Calculated properties

1. single Mo adatom at an Al-substituted close-packed step of Mo(110), with every second edge atom replaced by Al: transition-state theory on RPBE with r²SCAN+rVV10's prefactor (remark: the same calculation in r2SCAN+rVV10 missed its lab check on barriers; the adatom is metastable, as it's lower once it enters or rearranges the surface; the added element's arrangement is assumed) rate per path of descending the step by a hop (25 °C) 1.1e-20 s⁻¹, rate per path of descending the step by a hop (100 °C) 4.4e-14 s⁻¹, rate per path of descending the step by a hop (250 °C) 1.4e-06 s⁻¹, rate per path of descending the step by a hop (400 °C) 0.021 s⁻¹
2. single Cu adatom at an W-substituted A-type step of Cu(111), with every second edge atom replaced by W: transition-state theory on r²SCAN+rVV10 with PBEsol's prefactor (remark: this method missed its lab check on barriers; the slab's magnetism may be an artefact; the added element's arrangement is assumed) rate per path of descending the step by a hop (25 °C) 6.5e+06 s⁻¹, rate per path of descending the step by a hop (100 °C) 8.6e+07 s⁻¹, rate per path of descending the step by a hop (250 °C) 1.6e+09 s⁻¹, rate per path of descending the step by a hop (400 °C) 8.3e+09 s⁻¹
3. a single Cu adatom at a close-packed step of Rh(100): transition-state theory on RPBE with PBEsol's prefactor (remark: the same calculation in r2SCAN+rVV10 missed its lab check on barriers) rate per path of descending the step by a hop (25 °C) 1.6 s⁻¹, rate per path of descending the step by a hop (100 °C) 480 s⁻¹, rate per path of descending the step by a hop (250 °C) 330000 s⁻¹, rate per path of descending the step by a hop (400 °C) 1.2e+07 s⁻¹
4. lone aluminum adatom at a close-packed Al(100) step: transition-state theory on RPBE with r²SCAN+rVV10's prefactor (remark: the same calculation in r2SCAN+rVV10 missed its lab check on barriers) rate per path of descending the step by a hop (25 °C) 45 s⁻¹, rate per path of descending the step by a hop (100 °C) 8000 s⁻¹, rate per path of descending the step by a hop (250 °C) 2.9e+06 s⁻¹, rate per path of descending the step by a hop (400 °C) 7.7e+07 s⁻¹
5. a single Ir adatom at a B step (with a triangular microfacet), with Mg in every second site of its edge, of Ir(111): transition-state theory on PBEsol with r²SCAN+rVV10's prefactor (remark: the same calculation in r2SCAN+rVV10 missed its lab check on barriers; the adatom is metastable, as it's lower once it enters or rearranges the surface; the added element's arrangement is assumed) rate per path of descending the step by a hop (25 °C) 6.8e-11 s⁻¹, rate per path of descending the step by a hop (100 °C) 2.3e-06 s⁻¹, rate per path of descending the step by a hop (250 °C) 0.35 s⁻¹, rate per path of descending the step by a hop (400 °C) 250 s⁻¹
6. lone Ir adatom at a square-microfaceted A step on Co(0001): transition-state theory on RPBE (remark: the same calculation in r2SCAN+rVV10 missed its lab check on barriers) rate per path of descending the step by a hop (25 °C) 5.8e-05 s⁻¹, rate per path of descending the step by a hop (100 °C) 0.12 s⁻¹, rate per path of descending the step by a hop (250 °C) 760 s⁻¹, rate per path of descending the step by a hop (400 °C) 95000 s⁻¹
7. single Mo atom adsorbed at a close-packed step of W(110): transition-state theory on r²SCAN+rVV10 (remark: this method missed its lab check on barriers; the slab's magnetism may be an artefact) rate per path of descending the step by a hop (25 °C) 2.5e-22 s⁻¹, rate per path of descending the step by a hop (100 °C) 1.7e-15 s⁻¹, rate per path of descending the step by a hop (250 °C) 1e-07 s⁻¹, rate per path of descending the step by a hop (400 °C) 0.0022 s⁻¹
8. lone Al adatom at a square-microfaceted A step on Pt(111): transition-state theory on PBEsol (remark: the same calculation in r2SCAN+rVV10 missed its lab check on barriers) rate per path of descending the step by a hop (25 °C) 24000 s⁻¹, rate per path of descending the step by a hop (100 °C) 1.1e+06 s⁻¹, rate per path of descending the step by a hop (250 °C) 9.2e+07 s⁻¹, rate per path of descending the step by a hop (400 °C) 1.1e+09 s⁻¹
9. single Ru adatom at an A step (square microfacet) of Ru(0001) whose edge carries Ge in every third site: transition-state theory on RPBE with PBEsol's prefactor (remark: the same calculation in r2SCAN+rVV10 missed its lab check on barriers; functionals disagree on its spin; the added element's arrangement is assumed) rate per path of descending the step by a hop (25 °C) 0.10 s⁻¹, rate per path of descending the step by a hop (100 °C) 49 s⁻¹, rate per path of descending the step by a hop (250 °C) 57000 s⁻¹, rate per path of descending the step by a hop (400 °C) 2.8e+06 s⁻¹